Q: What does DFT (PBEsol) give for the band of the umbrella of CH3 bonded to C (mixed with the wag of CH2 bonded to C and N; 2 modes per cell) at the reacting site before the step N-Hf(NH2)(NEtMe)2* + NH3 → N-Hf(NH2)2(NEtMe)* + HNEtMe (earlier: Hf(NEtMe)4 binds at N-H and loses NEtMe as HNEtMe, then NH3 replaces the grafted group's NEtMe with NH2, releasing HNEtMe) on β-Si3N4(0001) with 6.0 NH2/nm² and 6.0 NH/nm² (slab model with a cell area of 1.5 nm²) (remark: such values missed their lab check in r2SCAN+rVV10)?
A: The intensity-weighted band center in the harmonic approximation is 1319 cm⁻¹.